Simulation summary

Compound; Symmetry; Functional; Result
monoclinic Au₂PTe₃I₂; Pm, No. 6; PBE; "mean distance from Te to its 3 nearest neighbours 2.724 Å; mean distance from P to its 3 nearest neighbours 2.494 Å"
monoclinic Bi₂Sb₂S₃TeSe₂; Pm, No. 6; r²SCAN+D3(BJ); "mean distance from Te to its 3 nearest neighbours 2.987 Å; mean distance from Se to its 3 nearest neighbours 2.797 Å"
Bi4AsTe4Br; C2/m; PBE+D3(BJ); mean distance from Te to its 3 nearest neighbours 3.060 Å
monoclinic Bi₂Sb₂STeSe₄; Cm, No. 8; PBE+D3(BJ); "mean distance from Te to its 3 nearest neighbours 2.993 Å; mean distance from Se to its 3 nearest neighbours 2.871 Å"
monoclinic In₃Sb₃SeTe₂S₆; Cm, No. 8; PBE+D3(BJ); "mean distance from Te to its 3 nearest neighbours 2.884 Å; mean distance from S to its 3 nearest neighbours 2.695 Å"
monoclinic Mo₃WTeS₇; Pm, No. 6; PBE+D3(BJ); "mean distance from Te to its 3 nearest neighbours 2.812 Å; mean distance from S to its 3 nearest neighbours 2.426 Å"
Pb2TeSe; Cm; r2SCAN; mean distance from Te to its 3 nearest neighbours 3.135 Å
monoclinic Bi₂Sb₂Se₃Te₂S; Pm, No. 6; PBE+D3(BJ); "mean distance from Te to its 3 nearest neighbours 2.993 Å; mean distance from S to its 3 nearest neighbours 2.926 Å"
monoclinic InBi₂SbTe₃Se₃; Cm, No. 8; PBE+D3(BJ); "mean distance from Te to its 3 nearest neighbours 3.020 Å; mean distance from Se to its 3 nearest neighbours 2.875 Å"
Bi2Sb2Se3TeS2; Pm; PBE+D3(BJ); "mean distance from Te to its 3 nearest neighbours 3.011 Å; mean distance from S to its 3 nearest neighbours 2.815 Å"
monoclinic Sb₄Se₃Te₃; C2/m, No. 12; PBE+D3(BJ); mean distance from Te to its 3 nearest neighbours 3.021 Å
monoclinic Sn₂S₃Te; Pm, No. 6; PBE+D3(BJ); mean distance from Te to its 3 nearest neighbours 2.921 Å
PtMo3Te2Se6; Pm; rVV10; "mean distance from Te to its 3 nearest neighbours 2.808 Å; mean distance from Se to its 3 nearest neighbours 2.587 Å"
orthorhombic Cd₂Y₂Cs₂TeSe₅; Amm2, No. 38; PBE; mean distance from Te to its 3 nearest neighbours 2.950 Å
Bi2Sb2STe3Se2; Pm; PBE+D3(BJ); "mean distance from Te to its 3 nearest neighbours 3.058 Å; mean distance from Se to its 3 nearest neighbours 2.956 Å"
monoclinic Bi₂Sb₂Te₃Se₃; Pm, No. 6; PBE+D3(BJ); "mean distance from Te to its 3 nearest neighbours 3.052 Å; mean distance from Se to its 3 nearest neighbours 2.912 Å"
monoclinic Bi₄Sb₄Te₁₁Se; Pm, No. 6; PBE+D3(BJ); "mean distance from Te to its 3 nearest neighbours 3.092 Å; mean distance from Se to its 3 nearest neighbours 2.845 Å"
monoclinic MoWTe₂Se₂; Pm, No. 6; r²SCAN+D3(BJ); mean distance from Te to its 3 nearest neighbours 2.713 Å